First-principles data

Crystal	Space group	System	Method	Result
AgAlS$_{2}$	R-3m, No. 166	[1-100] axis strained uniaxially by -2.4%	MACE-MPA-0 (machine-learned potential)	E$_{strained}$ − E$_{unstrained}$ 2.601 meV per atom; uniaxial stress (tension positive) -1.640 GPa
NaDyS$_{2}$	R-3m, No. 166	+2% (11-20) biaxial strain, out-of-plane dimension fixed	MACE-MPA-0 (machine-learned potential)	E$_{strained}$ − E$_{unstrained}$ 5.475 meV per atom; mean in-plane stress σ$_{∥}$ (positive = tensile) 1.826 GPa
CuAu-ordered CuInS$_{2}$	P-4m2, No. 115	ε$_{biax}$ = -1% in the (001) plane	LDA	E$_{strained}$ − E$_{unstrained}$ 1.101 meV per atom; mean in-plane stress σ$_{∥}$ (positive = tensile) -0.872 GPa
Cs$_{2}$HgPo$_{2}$	C2/m, No. 12	[001] axis strained uniaxially by +1%	PBEsol	E$_{strained}$ − E$_{unstrained}$ 0.205 meV per atom; uniaxial stress (tension positive) 0.091 GPa
AlB$_{2}$N$_{3}$	I-4m2, No. 119	ε$_{biax}$ = -0.5% in the (001) plane	PET-OMat-S (machine-learned potential)	E$_{strained}$ − E$_{unstrained}$ 0.702 meV per atom; mean in-plane stress σ$_{∥}$ (positive = tensile) -3.068 GPa
Rb$_{2}$Li$_{2}$ThO$_{4}$	C2/m, No. 12	ε$_{biax}$ = +1.5% in the (010) plane	r2SCAN+D3(BJ)-ATM	E$_{strained}$ − E$_{unstrained}$ 2.920 meV per atom; mean in-plane stress σ$_{∥}$ (positive = tensile) 1.897 GPa
Na2H2ClF3	Pm	+3% biaxial strain in the (001) plane	PBEsol	E$_{strained}$ − E$_{unstrained}$ 2.886 meV per atom; mean in-plane stress σ$_{∥}$ (positive = tensile) 1.026 GPa
Bi$_{2}$Se$_{3}$	P2$_{1}$/m, No. 11	ε$_{biax}$ = -1.5% in the (100) plane	r2SCAN	E$_{strained}$ − E$_{unstrained}$ 2.874 meV per atom; mean in-plane stress σ$_{∥}$ (positive = tensile) -0.969 GPa